| Formula | Symmetry | System | experimental value | Method | Remark | Specific surface energy [J/m^2] |
|---|---|---|---|---|---|---|
| cadmium monoxide (CdO) | Fm3̄m, #225 | (001) facet, 21.5 Å slab | CdO (Fm-3m): mean surface energy = 0.5 J/m² (rough surface enthalpy from heat of dissolution of powder, heat of solution calorimetry) | r²SCAN | doubtful: it includes the strain energy of another functional's geometry | 0.84 |
| InGa₂Al₂Sb₅ | Imm2, #44 | (100) facet, 8.9 Å slab | - | PBE+D3 | doubtful: it includes the strain energy of another functional's geometry | 0.61 |
| CoNiAl5 | Cm | (010) surface, 5.6 Å film | - | PBE | doubtful: it includes the strain energy of another functional's geometry | 1.23 |
| ilmenite nickel titanium oxide | - | (0001) facet, 4.5 Å slab | - | PBEsol | not the ground state | 1.95 |
| In₂GaAs₃ | Imm2, #44 | (100) facet, 4.2 Å slab | - | PBEsol | - | 0.48 |
| fcc iridium | - | (001) facet, 15.3 Å slab | - | MACE-MPA-0 (machine-learned potential) | - | 2.85 |
| monoclinic KO3Cl | P21/m | (010) surface, 11.2 Å film | - | MACE-MPA-0 (machine-learned potential) | - | 0.29 |
| TiIrO4 | Cmmm | (100) surface, 9.6 Å film | - | PBEsol | - | 1.51 |